Simulation summary

Compound  Space group  Functional  Formation energy from the elements [eV atom⁻¹]  observed
Hf$_{2}$Nb$_{2}$In  No. 129  GGA-PBEsol  -0.11  -
tin monotelluride  No. 186  r²SCAN+rVV10  -0.25  SnTe (Fm-3m): formation enthalpy = -59.4 kJ/mol
BaBe8As2P4  Immm  r²SCAN+rVV10  -0.46  -
ScAl$_{6}$N$_{7}$  No. 173  r²SCAN  -1.64  -
SbAsTe$_{3}$  No. 11  r²SCAN+rVV10  -0.06  -
LiGaTi2O6  Cm  r²SCAN  -2.87  -
Ba2TiO4  Fmm2  GGA-PBEsol  -3.09  Ba2TiO4 (P21/c): formation enthalpy = -2243 kJ/mol (298 K)
BaY$_{5}$P$_{4}$  No. 164  r²SCAN+rVV10  -1.47  -